DFT results

| Crystal | Case | Theory | Remark | Result |
|---|---|---|---|---|
| amorphous SiO2 with 4.1 OH per nm² | reaction [C4H10O3P]* + Ru(dmbd)(CO)3 → [C4H10O3P]Ru(dmbd)(CO)2* + CO (Ru(dmbd)(CO)3 = tricarbonyl(2,3-dimethylbutadiene)ruthenium) at a full inhibitor layer of butylphosphonic acid (bound by BuPO3H2 + OH* → PC4H10O3* + H2O; 3.4 per nm²), less one molecule per cell,, 1.45 nm² cell, gas at 10 Pa | transition-state theory on HSE06-D3(BJ)//r2SCAN+rVV10 | not checked against measurements; a higher saddle may lie on the way; an unconfirmed saddle; one patch of a glass that a learned potential made; the reference layer relaxed to a lower form; the slab has a lower form; with estimated vibrations | Arrhenius activation energy of the reaction from the adsorbed state (250 °C) 1.79 eV; log10 of the rate constant of the reaction from the adsorbed state in s⁻¹ (250 °C) -3.5; log10 of the reverse rate constant in s⁻¹ (250 °C) 9.6; log10 of the reaction probability per collision (250 °C) -14.9 |
| amorphous Si3N4 film surface with NH2 and NH site densities of 4.3 and 4.3 nm⁻², respectively | reaction [C4H10O3Si]H* + Ru(EtCp)2 → [C4H10O3Si]Ru(EtCp)* + EtCpH (Ru(EtCp)2 = bis(ethylcyclopentadienyl)ruthenium) at a full inhibitor layer of butyltrihydroxysilane (bound by Si(nBu)(OH)3 + NH2* → SiC4H11O3* + NH3; 3.4 per nm²), 1.16 nm² supercell, gas pressure 10 Pa | transition-state theory on rev-vdW-DF2//r2SCAN+rVV10 | not checked against measurements; its edge-sharing tetrahedra may be unusually reactive; one patch of a glass that a learned potential made; the slab has a lower form; with estimated vibrations | Arrhenius activation energy of the reaction from the adsorbed state (250 °C) 3.00 eV; log10 of the rate constant of the reaction from the adsorbed state in s⁻¹ (250 °C) -16.0; log10 of the reverse rate constant in s⁻¹ (250 °C) 6.6; Arrhenius activation energy of desorption of the gaseous product (250 °C) 0.69 eV; log10 of the rate constant of desorption of the gaseous product in s⁻¹ (250 °C) 9.3; log10 of the reaction probability per collision (250 °C) -27.0 |